According to rev-vdW-DF2, AlCl3 adsorbed on the Al-terminated Al3Ti(110) surface precovered with 17.1 Al atoms/nm² (1.4 nm² surface supercell) (remark: the surface itself rearranges) has a Δφ on adsorption of 0.56 eV and a wavenumber of the stiffest harmonic adsorbate mode of 502 cm^-1.